DFT results

We ran DFT (r2SCAN) on In2Pt9Nb in P4/mmm and found that its plasma frequency is 2.68 eV, its Fermi-surface rms average of vF is 3.40 ×10⁵ m/s, its resistivity–mean free path product (ρλ) is 25.4 ×10⁻¹⁶ Ω m², its smallest principal plasma frequency is 2.54 eV, its largest principal plasma frequency is 2.74 eV and its resistivity–mean free path product along the best axis is 24.2 ×10⁻¹⁶ Ω m².

We ran r2SCAN+rVV10 on PuCa3Te4 in P4/mmm and found that its plasma frequency is 0.94 eV, its Fermi-surface rms average of vF is 2.36 ×10⁵ m/s, its resistivity–mean free path product (ρλ) is 138 ×10⁻¹⁶ Ω m², its smallest principal plasma frequency is 0.31 eV, its largest principal plasma frequency is 1.13 eV and its resistivity–mean free path product along the best axis is 95.2 ×10⁻¹⁶ Ω m².

We ran DFT (r2SCAN) on AlLa2Ca in P4/mmm and found that its plasma frequency is 2.06 eV, its Fermi-surface rms average of vF is 2.55 ×10⁵ m/s, its resistivity–mean free path product (ρλ) is 33.2 ×10⁻¹⁶ Ω m², its smallest principal plasma frequency is 1.73 eV, its largest principal plasma frequency is 2.20 eV and its resistivity–mean free path product along the best axis is 30.1 ×10⁻¹⁶ Ω m².

We ran DFT (r2SCAN) on Sc2Au3Al5 in Cmc21 and found that its plasma frequency is 3.34 eV, its Fermi-surface rms average of vF is 5.16 ×10⁵ m/s, its resistivity–mean free path product (ρλ) is 24.0 ×10⁻¹⁶ Ω m², its smallest principal plasma frequency is 1.61 eV, its largest principal plasma frequency is 4.78 eV and its resistivity–mean free path product along the best axis is 11.8 ×10⁻¹⁶ Ω m².

We ran DFT (r2SCAN) on GaZn3Pt3 in R-3m and found that its plasma frequency is 4.83 eV, its Fermi-surface rms average of vF is 7.30 ×10⁵ m/s, its resistivity–mean free path product (ρλ) is 16.0 ×10⁻¹⁶ Ω m², its smallest principal plasma frequency is 4.73 eV, its largest principal plasma frequency is 5.04 eV and its resistivity–mean free path product along the best axis is 14.9 ×10⁻¹⁶ Ω m².

When Bi2Hg in I4/mmm is calculated with r2SCAN+rVV10, the plasma frequency is 8.15 eV, the Fermi-surface rms average of vF is 13.4 ×10⁵ m/s, the resistivity–mean free path product (ρλ) is 10.3 ×10⁻¹⁶ Ω m², the smallest principal plasma frequency is 7.22 eV, the largest principal plasma frequency is 8.58 eV and the resistivity–mean free path product along the best axis is 9.58 ×10⁻¹⁶ Ω m².

We ran DFT (r2SCAN) on In3Ag2PtY3 in P-62m and found that its plasma frequency is 3.53 eV, its Fermi-surface rms average of vF is 4.60 ×10⁵ m/s, its resistivity–mean free path product (ρλ) is 18.9 ×10⁻¹⁶ Ω m², its smallest principal plasma frequency is 2.47 eV, its largest principal plasma frequency is 5.02 eV and its resistivity–mean free path product along the best axis is 9.29 ×10⁻¹⁶ Ω m².

When Al3Ni2Sc in P6/mmm is calculated with DFT (r2SCAN), the plasma frequency is 3.83 eV, the Fermi-surface rms average of vF is 4.57 ×10⁵ m/s, the resistivity–mean free path product (ρλ) is 16.9 ×10⁻¹⁶ Ω m², the smallest principal plasma frequency is 3.42 eV, the largest principal plasma frequency is 4.54 eV and the resistivity–mean free path product along the best axis is 13.3 ×10⁻¹⁶ Ω m².

We ran DFT (r2SCAN) on Cu4Nb4TaSi4 in I4/m and found that its plasma frequency is 2.50 eV, its Fermi-surface rms average of vF is 3.57 ×10⁵ m/s, its resistivity–mean free path product (ρλ) is 29.1 ×10⁻¹⁶ Ω m², its smallest principal plasma frequency is 2.37 eV, its largest principal plasma frequency is 2.74 eV and its resistivity–mean free path product along the best axis is 24.8 ×10⁻¹⁶ Ω m².

When PdCu2Ag in P4/mmm is calculated with DFT (r2SCAN), the plasma frequency is 7.07 eV, the Fermi-surface rms average of vF is 10.0 ×10⁵ m/s, the resistivity–mean free path product (ρλ) is 10.2 ×10⁻¹⁶ Ω m², the smallest principal plasma frequency is 6.79 eV, the largest principal plasma frequency is 7.59 eV and the resistivity–mean free path product along the best axis is 8.83 ×10⁻¹⁶ Ω m².

We ran DFT (r2SCAN) on AgCuSb in I4/mmm and found that its plasma frequency is 5.86 eV, its Fermi-surface rms average of vF is 8.04 ×10⁵ m/s, its resistivity–mean free path product (ρλ) is 12.5 ×10⁻¹⁶ Ω m², its smallest principal plasma frequency is 5.04 eV, its largest principal plasma frequency is 6.23 eV and its resistivity–mean free path product along the best axis is 11.5 ×10⁻¹⁶ Ω m².

We ran DFT (r2SCAN) on InZn2Ca2 in C2/m and found that its plasma frequency is 3.72 eV, its Fermi-surface rms average of vF is 4.83 ×10⁵ m/s, its resistivity–mean free path product (ρλ) is 18.6 ×10⁻¹⁶ Ω m², its smallest principal plasma frequency is 2.95 eV, its largest principal plasma frequency is 4.59 eV and its resistivity–mean free path product along the best axis is 12.3 ×10⁻¹⁶ Ω m².